* Sn2Si3 (space group C2/m): DFT-HSE06 (remark: doubtful: it includes the strain energy of another functional's geometry) heat of formation 0.12 eV per atom